Simulation summary

When GdCeS3 (Pnma) is calculated with r²SCAN, the effective density of valence states at 300 K is 6.8e+20 per cm³, the distance to the next valence band of its spin is 0.00 eV and the distance to the valence top of the other spin is 1.07 eV.
When Sn2In2Sr3 (C2/m) is calculated with r²SCAN, the states at the Fermi level is 0.34 per eV per atom.
We ran r2SCAN+U on MnZnF4 (P2_1/c) and found that its mean Bader charge (Zn) is 1.53 e, its mean Bader charge (Mn) is 1.66 e and its mean Bader charge (F) is -0.80 e.
We ran r²SCAN on Pt6PdNi5 (Immm) and found that its formation energy is -0.1 eV per atom.
When SnMgBa2Te5 (Cmc2_1) is calculated with r2SCAN+rVV10, the states at Fermi level with spin-orbit coupling is 0.04 per eV per atom.
We ran r2SCAN+rVV10 on KP (P2_12_12_1) and found that its bulk over shear modulus is 1.99, its longitudinal sound speed is 4.26 km/s, its transverse sound speed is 2.34 km/s, its mean sound speed is 2.60 km/s, its Debye temperature is 258 K and its minimum lattice thermal conductivity is 0.55 W/(m K).
We ran r2SCAN+rVV10 on MgSr2Cl6 (P2_1/c) and found that its mean electron effective mass is 0.40 electron masses.
When Ga4Ni4Y3 (Immm) is calculated with r²SCAN, the mean Bader basin volume (Y) is 15.5 Å³, the mean Bader basin volume (Ni) is 17.4 Å³ and the mean Bader basin volume (Ga) is 19.1 Å³.
We ran r²SCAN on Rh2Mg2Y (P4/mbm) and found that its interband ε2 (3 eV) is 15 and its interband ε2 (5 eV) is 5.8.
When CaAl9ZrO18B (P6_3/m) is calculated with r2SCAN shifted to the HSE06 gap, the refractive index at 589 nm (across c) is 1.78 and the refractive index at 589 nm (along c) is 1.75. Experiment gives CaAl9ZrO18B (P63/m) a refractive index of 1.816 (painite, at 589 nm, in the basal plane) and a refractive index of 1.787 (painite, at 589 nm, along c).
We ran r²SCAN on Cu4Sc3Ge4 (Immm) and found that its elastic constant (C11) is 222 GPa, its elastic constant (C12) is 75.9 GPa, its elastic constant (C13) is 61.3 GPa, its elastic constant (C22) is 200 GPa, its elastic constant (C23) is 72.4 GPa and its elastic constant (C33) is 225 GPa.
We ran r²SCAN on α-Eu2GeS4 and found that its elastic constant (C44) is 21.1 GPa, its elastic constant (C55) is 27.3 GPa, its elastic constant (C66) is 18.5 GPa, its elastic constant (C15) is -11.1 GPa, its elastic constant (C25) is 0.3 GPa and its elastic constant (C35) is 3.0 GPa.
When ordered CaMg0.5Zn1.5 (R-3m) is calculated with r²SCAN, the permittivity at 633 nm (ε1) is -17 and the permittivity at 633 nm (ε2) is 10.
We ran r²SCAN on AlCuPt (Fdd2) and found that its mean Bader basin volume (Pt) is 22.5 Å³, its mean Bader basin volume (Cu) is 12.5 Å³ and its mean Bader basin volume (Al) is 5.6 Å³.
When Ba2HIO6 (Cm) is calculated with r²SCAN, the distance to the next valence band is 0.13 eV.
We ran r2SCAN+U on FeOF (Pmc2_1) and found that its formation energy is -2.1 eV per atom.